## palladium selenite, 2D sheet
r²SCAN results
electron affinity: 4.07 eV

## CaH2O2, 2D sheet, biaxial in-plane strain ε = +3%
revPBE+D3(BJ) results
electron affinity: 1.17 eV

## Ga6TeSe2S3, 2D sheet, uniaxially strained by +0.8% along a shortest lattice vector
r2SCAN+D3(BJ) results
remark: doubtful
electron affinity: 4.00 eV

## BiSbS3, 2D sheet
r²SCAN results
electron affinity: 5.02 eV

## WMoS2Te2, sheet
r²SCAN results
electron affinity: 3.88 eV

## Zr2S3Se, 2D sheet
r²SCAN results
electron affinity: 5.73 eV

## indium monosulfide, 2D sheet, uniaxial strain of +4.5% parallel to the shortest primitive vector, no Poisson relaxation
PBEsol results
electron affinity: 4.75 eV

## cobalt(II) bromide, 2D sheet
revPBE results
electron affinity: 5.50 eV

## GeBiSbTe4, 2D sheet
MS2 results
electron affinity: 4.24 eV

## Al2NCl, 2D sheet, biaxial in-plane strain ε = +0.75%
PBE results
electron affinity: 2.88 eV

## In3GaTe2Se2, sheet, +2% uniaxial strain in its plane, at right angles to a shortest lattice vector
PBE+D3 results
remark: doubtful
electron affinity: 4.31 eV

## SbInSeTe2, 2D sheet
HSEsol results
remark: doubtful
electron affinity: 4.30 eV

## H2ZnO2, 2D sheet, biaxial in-plane strain ε = +1%
PBE+D3 results
electron affinity: 1.22 eV

## In4Te2SeS, 2D sheet
HSE06@PBE results
remark: doubtful
electron affinity: 4.09 eV

## germanium selenide, 2D sheet
r²SCAN results
remark: doubtful
electron affinity: 3.67 eV

## VBr3, sheet, +1% biaxial strain in its plane
LAK results
electron affinity: 5.74 eV

## AuHO2, 2D sheet, uniaxial strain of +1.5% parallel to the shortest primitive vector, no Poisson relaxation
PBE0@PBE results
remark: doubtful
electron affinity: 4.37 eV

## NiO2, sheet, -1.5% biaxial strain in its plane
WC results
electron affinity: 6.87 eV

## Mg2ClBr3, 2D sheet
r²SCAN results
electron affinity: 2.07 eV

## molybdenum ditelluride, 2D sheet
PBE results
electron affinity: 3.80 eV

## zirconium disulfide, 2D sheet
PBE results
electron affinity: 5.26 eV

## Ge2SbScSe5, 2D sheet, biaxial in-plane strain ε = -1%
PBEsol results
remark: doubtful
electron affinity: 3.98 eV

## gallium selenide, 2D sheet
PBE+D3(BJ) results
electron affinity: 3.56 eV

## tin selenide, 2D sheet
PBEsol results
electron affinity: 3.53 eV

## WMoS4, sheet
PBEsol results
electron affinity: 4.04 eV

## Bi2SeTe2, 2D sheet
PBEsol results
remark: doubtful
electron affinity: 4.37 eV

## In2GaSe2S, 2D sheet, uniaxially strained by -0.75% along a shortest lattice vector
PBEsol results
electron affinity: 4.42 eV

## GeInSbSe4, sheet
HSE06@PBE results
electron affinity: 4.73 eV

## SnSSe, 2D sheet, biaxial in-plane strain ε = +3%
PBE results
electron affinity: 5.19 eV

## SnCdSe2, 2D sheet
HSE06@PBE results
remark: doubtful
electron affinity: 3.79 eV

## molybdenum diselenide, 2D sheet
TPSS results
electron affinity: 3.85 eV

## W2MoS6, 2D sheet
PBE+rVV10L results
electron affinity: 3.91 eV